1. gaseous TiCl4(NH3), name: amminetetrachlorotitanium: CCSD(T)//ωB97X-D3(BJ) (remark: not checked against measurements; a large triples correction) vertical electron affinity 2.03 eV, adiabatic electron affinity (EA_a) 2.52 eV, first VDE of the corresponding monoanion 2.94 eV
2. gaseous TiF3(NH3), name: amminetrifluorotitanium: PBE0-D3(BJ)//ωB97X-D3(BJ) (remark: not checked against measurements; this method's vertical and adiabatic electronic energies are in an impossible order, so at least one is poor) vertical electron affinity 0.22 eV